Crystal, Symmetry, Theory, Result
GaVF3, Imma, r2SCAN+U, calculated least direct gap 1.23 eV
Rb4Ti2NH2OF15, P1, r²SCAN, Young's modulus 23 GPa